First-principles data

formula & space group & method & DOS near E$_{F}$ (about ±0.2 eV) [states/eV per atom] & Hill shear modulus [GPa] & E$_{VRH}$ [GPa] & elastic stiffness constant C$_{11}$ [GPa] & elastic stiffness constant C$_{12}$ [GPa] & elastic stiffness constant C$_{13}$ [GPa] \\
\hline
LaCu & P6$_{3}$/mmc, no. 194 & DFT (PBEsol) & 0.996 & 12.71 & 33.11 & 69.43 & 45.40 & 20.25 \\